Calculated properties

With HSE06, we obtain for Pb$_{3}$SnS$_{2}$Te$_{2}$ (Cm, no. 8) a strong-absorption edge at α = 10 × 10⁴ cm⁻¹ of 1.486 eV, a reflectance R at λ = 589 nm of 50.60 %, a RI at 589 nm of 5.502, an optical constant k at λ = 589 nm of 1.508, a RI at 193 nm of 1.014 and an optical constant k at λ = 193 nm of 1.768.